Q: What does DFT (r2SCAN) give for Ta replacing Al at the Σ5 (310) symmetric tilt boundary about [001] in the θ phase CuAl₂ (solute on the Al site 1.4 Å away from the interface plane, boundary area of 0.91 nm² per solute atom) (remark: not checked against measurements)?
A: The segregation energy from a substitutional site in bulk CuAl2 (negative if bound) is -0.28 eV.

Task: estimate the RPBE result for substitutional W at an Al site of the coincidence interface joining Al-terminated θ-phase CuAl₂(001) to Ta-terminated WC-structured TaN(0001) (1.08 nm² of interface per solute atom, surface cell ratio 3:15, relative rotation 15°, residual TaN strain 0.1% / -3.7%) (remark: not checked against measurements; an idealized interface, with no sites tried inside the TaN).
Answer: segregation energy from a substitutional site in bulk CuAl2 (negative if bound) (most stable site) -0.84 eV

Task: estimate the DFT (PBEsol) result for Ag substituting for Cu at the coincidence interface of Al-terminated θ-CuAl₂(001) with TiN(001) (0.72 nm² of interface per solute atom, surface cell ratio 1:4, relative rotation 0°, residual TiN strain 0.3% / 0.3%) (remark: not checked against measurements; an idealized interface, with no sites tried inside the TiN).
Answer: segregation energy from a substitutional site in bulk CuAl2 (negative if bound) (most stable site) -0.22 eV

Task: estimate the RPBE+D4 result for Cu-site Zn at the Al-terminated θ-CuAl₂(001)–BLG coincidence interface (solute density one per 1.08 nm², 3:20 coincidence cell, 15° rotation, graphene strained by 3.5% and -0.4%) (remark: not checked against measurements; an idealized interface, with no sites tried inside the graphene; its dispersion energy is unsure; its electronic state is unsure).
Answer: segregation energy from a substitutional site in bulk CuAl2 (negative if bound) (most stable site) -0.14 eV